According to r2SCAN, GeIrPdSi (space group Pm) has a volume per atom of 15 Å^3/atom.